We ran r²SCAN+rVV10 on Ge30Te38Se32 glass (at.%) (remark: a learned potential made the glass) and found that its harmonic heat capacity (100 K) is 0.192 J/(g K), its harmonic heat capacity (150 K) is 0.223 J/(g K), its harmonic heat capacity (200 K) is 0.238 J/(g K), its harmonic heat capacity (250 K) is 0.245 J/(g K), its harmonic heat capacity (300 K) is 0.250 J/(g K) and its harmonic heat capacity (400 K) is 0.255 J/(g K).

When Ge23Sb15Se43.4S18.6 glass (at.%) is calculated with r²SCAN+D3 (remark: a learned potential made the glass), the formation energy is -0.216 eV/atom.

We ran r²SCAN+rVV10 on C18H39N21Si22 glass (2.007 g/cm3) (remark: a learned potential made the glass; this method failed its lab check; its conductivities tend to be low) and found that its Allen-Feldman thermal conductivity at 300 K is 0.728 W/(m K) and its thermal diffusivity at 300 K is 0.389 mm²/s.

We ran r²SCAN+rVV10 on Si85N15 glass (2.255 g/cm3) (remark: a learned potential made the glass) and found that its pressure is -4.1 GPa.

We ran HSE06 hybrid DFT on Lu_Hf in O66.67Hf16.67Si16.67 glass (remark: this method missed its lab check; a learned potential made the glass; only 3 of 6 sites gave a value) and found that its standard deviation over sites of the vertical level above valence band (charge 0 to -1) is 0.52 eV.

We ran r²SCAN with HSE06's shift on In2O3–SnO2–SiO2 glass (37 mol% In2O3, 42.5 mol% SnO2, 20.5 mol% SiO2) (remark: a learned potential made the glass) and found that its refractive index at 633 nm is 2.002.

When Cu on Hf's site in amorphous HfAl2O5 (mean over sites) is calculated with HSE06 hybrid DFT (remark: this method failed its lab check; a learned potential made the glass), the transition level above valence band (0/-1) is 1.05 eV, the transition level below conduction band (0/-1) is 4.68 eV, the transition level above valence band (-1/-2) is 1.89 eV, the transition level below conduction band (-1/-2) is 3.84 eV, the transition level above valence band (-2/-3) is 4.30 eV and the transition level below conduction band (-2/-3) is 1.43 eV.

When amorphous Ga51Si30W19 oxide is calculated with r²SCAN+rVV10 (remark: a learned potential made the glass), the Cahill-Pohl minimum thermal conductivity at 300 K is 0.76 W/(m K), the Cahill-Pohl minimum thermal conductivity at high temperature is 0.81 W/(m K), the longitudinal speed of sound is 3.95 km/s and the transverse speed of sound is 2.34 km/s.

When Fe_Ta in O71.43Ta28.57 glass (averaged over sites) is calculated with HSE06 hybrid DFT (remark: this method missed its lab check; a learned potential made the glass; only 3 of 6 sites gave a value), the vertical level above valence band (charge -1 to 0) is 0.34 eV and the vertical level below conduction band (charge -1 to 0) is 4.59 eV.

We ran r²SCAN+rVV10 on amorphous As31Se58Te11 (remark: a learned potential made the glass; this method failed its lab check; its conductivities tend to be low) and found that its Allen-Feldman thermal conductivity (100 K) is 0.131 W/(m K), its Allen-Feldman thermal conductivity (150 K) is 0.139 W/(m K), its Allen-Feldman thermal conductivity (200 K) is 0.142 W/(m K), its Allen-Feldman thermal conductivity (250 K) is 0.143 W/(m K), its Allen-Feldman thermal conductivity (400 K) is 0.145 W/(m K) and its Allen-Feldman thermal conductivity (500 K) is 0.146 W/(m K).

We ran r²SCAN+rVV10 on Al2O3–TiO2–La2O3 glass (69.3 mol% Al2O3, 24.6 mol% TiO2, 6.1 mol% La2O3) (remark: a learned potential made the glass) and found that its harmonic heat capacity (100 K) is 0.212 J/(g K), its harmonic heat capacity (150 K) is 0.362 J/(g K), its harmonic heat capacity (200 K) is 0.493 J/(g K), its harmonic heat capacity (250 K) is 0.599 J/(g K), its harmonic heat capacity (300 K) is 0.682 J/(g K) and its harmonic heat capacity (400 K) is 0.795 J/(g K).

We ran r2SCAN meta-GGA on amorphous As39Se48Te13 (remark: a learned potential made the glass) and found that its static dielectric constant is 13.149.

We ran r²SCAN+rVV10 on PbO–ZrO2–Al2O3 glass (42.4 mol% PbO, 40 mol% ZrO2, 17.6 mol% Al2O3) (remark: a learned potential made the glass) and found that its mean Born charge (Al) is 2.87 e, its mean Born charge (O) is -2.42 e, its mean Born charge (Pb) is 2.94 e and its mean Born charge (Zr) is 4.90 e.

We ran r²SCAN+rVV10 on amorphous Zr81Ta19 oxide (remark: a learned potential made the glass) and found that its electronic dielectric constant is 4.79 and its static dielectric constant is 24.2.

We ran r²SCAN+rVV10 on amorphous Zn73Ga14In7Sn6 oxide (remark: a learned potential made the glass) and found that its density is 5.771 g/cm³, its Young's modulus is 103.539 GPa, its mean coordination of the cations is 4.406, its mean bond length is 1.990 Å and its formation energy is -1.667 eV/atom.

We ran r²SCAN+rVV10 on Si0.93Ca0.07O0.75N0.78 glass (remark: a learned potential made the glass) and found that its Cahill-Pohl minimum thermal conductivity at 300 K is 1.3 W/(m K), its Cahill-Pohl minimum thermal conductivity at high temperature is 1.8 W/(m K), its longitudinal speed of sound is 7.96 km/s and its transverse speed of sound is 4.57 km/s.

We ran r²SCAN+rVV10 on ZrO2-SiO2 glass (molar ratio 64:36) (remark: a learned potential made the glass; this method failed its lab check; its conductivities tend to be low) and found that its Allen-Feldman thermal conductivity (600 K) is 0.992 W/(m K).

When HfO2–Ta2O5–Y2O3 glass (71.8 mol% HfO2, 14.7 mol% Ta2O5, 13.5 mol% Y2O3) is calculated with r2SCAN meta-GGA (remark: a learned potential made the glass), the static dielectric constant is 17.819.

We ran r²SCAN+rVV10 on SiO2–B2O3–Li2O–Al2O3 glass (66.7 mol% SiO2, 14.7 mol% B2O3, 12 mol% Li2O, 6.7 mol% Al2O3) (remark: a learned potential made the glass) and found that its electronic dielectric constant is 2.21 and its static dielectric constant is 4.83.

We ran r²SCAN+rVV10 on Bi2O3–Ta2O5–TeO2 glass (27 mol% Bi2O3, 8.1 mol% Ta2O5, 64.9 mol% TeO2) (remark: a learned potential made the glass; this method failed its lab check; its conductivities tend to be low) and found that its Allen-Feldman thermal conductivity at 300 K is 0.503 W/(m K) and its thermal diffusivity at 300 K is 0.243 mm²/s.

We ran r²SCAN+rVV10 on B50Si50 glass (2.318 g/cm3) (remark: a learned potential made the glass; this method failed its lab check; its conductivities tend to be low) and found that its Allen-Feldman thermal conductivity (100 K) is 0.398 W/(m K), its Allen-Feldman thermal conductivity (150 K) is 0.557 W/(m K), its Allen-Feldman thermal conductivity (200 K) is 0.655 W/(m K), its Allen-Feldman thermal conductivity (250 K) is 0.716 W/(m K), its Allen-Feldman thermal conductivity (400 K) is 0.801 W/(m K) and its Allen-Feldman thermal conductivity (500 K) is 0.825 W/(m K).

When amorphous Sb25Ag7Ge7Se61 is calculated with r²SCAN+rVV10 (remark: a learned potential made the glass), the harmonic heat capacity (500 K) is 0.270 J/(g K) and the harmonic heat capacity (600 K) is 0.271 J/(g K).

We ran r²SCAN+rVV10 on Sb40Se38S22 glass (at.%) (remark: a learned potential made the glass) and found that its electronic dielectric constant is 9.78 and its static dielectric constant is 29.8.

We ran r²SCAN+rVV10 on C33H27N13Si27 glass (2.168 g/cm3) (remark: a learned potential made the glass) and found that its harmonic heat capacity (100 K) is 0.222 J/(g K), its harmonic heat capacity (150 K) is 0.400 J/(g K), its harmonic heat capacity (200 K) is 0.569 J/(g K), its harmonic heat capacity (250 K) is 0.721 J/(g K), its harmonic heat capacity (300 K) is 0.855 J/(g K) and its harmonic heat capacity (400 K) is 1.07 J/(g K).